r²SCAN gives a Ti4VPd3(110) slab [P4/mmm] (thickness t = 4.1 Å) a net moment of 0.43 μB per atom.